crystal	functional	result
CH2CCHCH* dissociation into C2H2* and CH2C* on Ir(111)	RPBE//rev-vdW-DF2	activation barrier from the adsorbed reactant 1.03 eV
gas-phase reaction Ir(CH2CHCH2)(CO)3 + HI → IrI(CO)3 + CH3CHCH2	ωB97X-D3(BJ)	activation entropy at 298 K and 1 bar (from separated reactants, singlet path) -146.6 J/(mol K); zero-point contribution to the activation enthalpy (from separated reactants, singlet path) 1.0 kJ/mol